Simulation summary

Task: estimate the HSE06 (partly with r2SCAN force constants) + T-matrix and Boltzmann transport result for a copper interstitial defect (Cuᵢ) in bixbyite In₂O₃ (Ia3̄) (charge +1, no free-carrier scattering, 1e20 defects/cm³) (remark: the same calculation in r2SCAN missed its lab check on dopants that give free carriers; the defect's scattering is probably a little low).
Answer: κL (300 K, massless defect, IFC perturbation only) 8.16 W m⁻¹ K⁻¹

Q: What does r2SCAN + T-matrix and Boltzmann transport give for a substitutional zirconium impurity (Zr_C) in cubic diamond (C) (neutral, 1e20 defects/cm³) (remark: this method missed its lab check)?
A: The lattice thermal conductivity κL at 300 K in the mass-only approximation for defect scattering is 561 W m⁻¹ K⁻¹ and the LTC at 300 K with the defect modelled solely by changes in interatomic force constants is 684 W m⁻¹ K⁻¹.

Task: estimate the r2SCAN + T-matrix and Boltzmann transport result for a cadmium dopant on a silicon site (Cd_Si) in 3C-SiC (F4̄3m) (charge -2, no free-carrier scattering, 1e20 defects/cm³) (remark: this method missed its lab check on dopants that give free carriers; the defect's scattering is probably a little low; may not be converged in the phonon mesh).
Answer: phonon thermal conductivity kph at 300 K for a Casimir length of 20 nm 30.3 W m⁻¹ K⁻¹, phonon thermal conductivity kph at 300 K for a Casimir length of 100 nm 66.7 W m⁻¹ K⁻¹ and phonon thermal conductivity kph at 300 K for a Casimir length of 1000 nm 106 W m⁻¹ K⁻¹

Q: What does HSE06 (partly with r2SCAN force constants) + T-matrix and Boltzmann transport give for a tin dopant on an aluminum site (Sn_Al) in corundum (Al₂O₃) (charge -1, no free-carrier scattering, 1e20 defects/cm³, averaged over directions) (remark: the same calculation in r2SCAN missed its lab check on dopants that give free carriers; the defect's scattering is probably a little low; may not be converged in the phonon mesh)?
A: The LTC at 300 K with the defect modelled solely by changes in interatomic force constants is 30.4 W m⁻¹ K⁻¹.

Task: estimate the HSE06 (partly with r2SCAN force constants) + T-matrix and Boltzmann transport result for a lithium dopant on a silicon site (Li_Si) in beta-Si₃N₄ (charge -3, no free-carrier scattering, 1e20 defects/cm³, averaged over directions) (remark: the same calculation in r2SCAN missed its lab check on dopants that give free carriers; this method makes the pure crystal's conductivity far too high).
Answer: lattice thermal conductivity κL at 300 K in the mass-only approximation for defect scattering 175 W m⁻¹ K⁻¹

Task: estimate the HSE06 (partly with r2SCAN force constants) + T-matrix and Boltzmann transport result for an antimony dopant on a zinc site (Sb_Zn) in wurtzite ZnO (charge +3, no free-carrier scattering, 1e20 defects/cm³, averaged over directions) (remark: the same calculation in r2SCAN missed its lab check on dopants that give free carriers; the defect's scattering is probably a little low; the change in the bonds probably reaches beyond the atoms calculated).
Answer: phonon thermal conductivity kph at 300 K for a Casimir length of 20 nm 7.66 W m⁻¹ K⁻¹, phonon thermal conductivity kph at 300 K for a Casimir length of 100 nm 12.6 W m⁻¹ K⁻¹ and phonon thermal conductivity kph at 300 K for a Casimir length of 1000 nm 19.3 W m⁻¹ K⁻¹

Q: What does r2SCAN + T-matrix and Boltzmann transport give for an erbium dopant on a gallium site (Er_Ga) in ZnInGaO₄ (R3m) (ordered model, neutral, 1e20 defects/cm³) (remark: this method missed its lab check; the real, disordered material conducts heat much less well)?
A: The κL (⊥ c, 300 K) is 21.7 W m⁻¹ K⁻¹ and the lattice thermal conductivity along the c axis at 300 K is 17.2 W m⁻¹ K⁻¹.

Task: estimate the HSE06 (partly with r2SCAN force constants) + T-matrix and Boltzmann transport result for Be on Al's site in zinc-blende AlAs (F-43m) (charge -1, no free-carrier scattering, 1e20 defects/cm³) (remark: the same calculation in r2SCAN missed its lab check on dopants that give free carriers; the defect's scattering is probably a little low).
Answer: LTC at 300 K with the defect modelled solely by changes in interatomic force constants 86.4 W m⁻¹ K⁻¹

Q: What does r2SCAN + T-matrix and Boltzmann transport give for an iron dopant on a boron site (Fe_B) in BN (F4̄3m) (neutral, 5 unpaired electrons, 1e20 defects/cm³) (remark: this method missed its lab check; leaves out scattering by the defect's spin or reorientation)?
A: The phonon thermal conductivity kph at 300 K for a Casimir length of 20 nm is 55.7 W m⁻¹ K⁻¹, the phonon thermal conductivity kph at 300 K for a Casimir length of 100 nm is 132 W m⁻¹ K⁻¹ and the phonon thermal conductivity kph at 300 K for a Casimir length of 1000 nm is 223 W m⁻¹ K⁻¹.

Q: What does PBEsol (partly with r2SCAN force constants) + T-matrix and Boltzmann transport give for a tantalum dopant on an aluminum site (Ta_Al) in wurtzite AlN (P6₃mc) (charge +2, no free-carrier scattering, averaged over directions) (remark: the same calculation in r2SCAN missed its lab check on dopants that give free carriers; the defect's scattering is probably a little low)?
A: The phononic thermal conductivity at 300 K with 1 × 10¹⁷ defects per cubic centimeter is 310 W m⁻¹ K⁻¹, the lattice thermal conductivity at 300 K for a defect concentration of 1 × 10¹⁸ cm⁻³ is 290 W m⁻¹ K⁻¹, the lattice thermal conductivity at 300 K for a defect concentration of 1 × 10¹⁹ cm⁻³ is 217 W m⁻¹ K⁻¹, the kph (300 K, defect conc. 1e20 cm⁻³) is 95.0 W m⁻¹ K⁻¹ and the lattice thermal conductivity (LTC) with 1 × 10^21 defects/cm^3 at T = 300 K is 24.0 W m⁻¹ K⁻¹.

Q: What does r2SCAN + Boltzmann transport (3- and 4-phonon and isotope scattering) give for c-BAs (remark: only informally compared with measurements)?
A: The phonon thermal conductivity kph at 300 K for a Casimir length of 20 nm is 24.7 W m⁻¹ K⁻¹, the phonon thermal conductivity kph at 300 K for a Casimir length of 100 nm is 111 W m⁻¹ K⁻¹ and the phonon thermal conductivity kph at 300 K for a Casimir length of 1000 nm is 616 W m⁻¹ K⁻¹.

Task: estimate the PBEsol (partly with r2SCAN force constants) + T-matrix and Boltzmann transport result for a nickel dopant on a tin site (Ni_Sn) in rutile SnO₂ (P4₂/mnm) (neutral, 1e20 defects/cm³, averaged over directions) (remark: the same calculation in r2SCAN missed its lab check).
Answer: phonon thermal conductivity kph at 300 K for a Casimir length of 20 nm 9.38 W m⁻¹ K⁻¹, phonon thermal conductivity kph at 300 K for a Casimir length of 100 nm 16.6 W m⁻¹ K⁻¹ and phonon thermal conductivity kph at 300 K for a Casimir length of 1000 nm 25.3 W m⁻¹ K⁻¹

Task: estimate the PBEsol (partly with r2SCAN force constants) + T-matrix and Boltzmann transport result for a fluorine dopant on an oxygen site (F_O) in monoclinic ZrO₂ (P2₁/c) (threefold O site, charge +1, no free-carrier scattering, averaged over directions) (remark: the same calculation in r2SCAN missed its lab check on dopants that give free carriers; the defect's scattering is probably a little low; the host's anharmonic force constants fit less well than usual).
Answer: phononic thermal conductivity at 300 K with 1 × 10¹⁷ defects per cubic centimeter 10.7 W m⁻¹ K⁻¹, lattice thermal conductivity at 300 K for a defect concentration of 1 × 10¹⁸ cm⁻³ 10.7 W m⁻¹ K⁻¹, lattice thermal conductivity at 300 K for a defect concentration of 1 × 10¹⁹ cm⁻³ 10.7 W m⁻¹ K⁻¹, kph (300 K, defect conc. 1e20 cm⁻³) 10.4 W m⁻¹ K⁻¹ and lattice thermal conductivity (LTC) with 1 × 10^21 defects/cm^3 at T = 300 K 8.59 W m⁻¹ K⁻¹

Q: What does HSE06 (partly with r2SCAN force constants) + T-matrix and Boltzmann transport give for a copper interstitial defect (Cuᵢ) in diamond-cubic Ge (charge +1, no free-carrier scattering, 1e20 defects/cm³) (remark: the same calculation in r2SCAN missed its lab check on dopants that give free carriers; rough, as an atom is too loosely held to be harmonic; rough, as it relaxed to another structure than r2SCAN's; that move may be an artifact of one k-point)?
A: The κL (300 K, massless defect, IFC perturbation only) is 46.9 W m⁻¹ K⁻¹.

Q: What does PBEsol (partly with r2SCAN force constants) + T-matrix and Boltzmann transport give for a tungsten dopant on a boron site (W_B) in c-BP (charge -1, no free-carrier scattering, 1e20 defects/cm³) (remark: the same calculation in r2SCAN missed its lab check on dopants that give free carriers; from a small supercell, whose images affect the defect strongly)?
A: The lattice thermal conductivity κL at 300 K in the mass-only approximation for defect scattering is 123 W m⁻¹ K⁻¹ and the LTC at 300 K with the defect modelled solely by changes in interatomic force constants is 213 W m⁻¹ K⁻¹.

Task: estimate the PBEsol (partly with r2SCAN force constants) + T-matrix and Boltzmann transport result for interstitial H in zinc-blende GaAs (F-43m) (charge +1, no free-carrier scattering, 1e20 defects/cm³) (remark: the same calculation in r2SCAN missed its lab check on dopants that give free carriers; the defect's scattering is probably a little low; from a small supercell, whose images affect the defect strongly; rough, as an atom is too loosely held to be harmonic).
Answer: phonon thermal conductivity kph at 300 K for a Casimir length of 20 nm 5.11 W m⁻¹ K⁻¹, phonon thermal conductivity kph at 300 K for a Casimir length of 100 nm 9.50 W m⁻¹ K⁻¹ and phonon thermal conductivity kph at 300 K for a Casimir length of 1000 nm 14.8 W m⁻¹ K⁻¹